According to LAK on r2SCAN geometries, an O atom (bonded to 2 In and 1 Ga; 3.62 Å from the defect) at interstitial H (charge +1; as a hydroxyl; nearest metals Zn at 2.4 Å, Zn at 2.5 Å, Zn at 2.6 Å, In at 2.7 Å and Zn at 2.9 Å) in glassy InGaZnO4 (remark: such values missed their lab check; a learned potential made the glass; includes a lasting rearrangement of the glass) has a ¹⁷O quadrupole coupling C_Q (eQV_zz/h) of -4.49 MHz.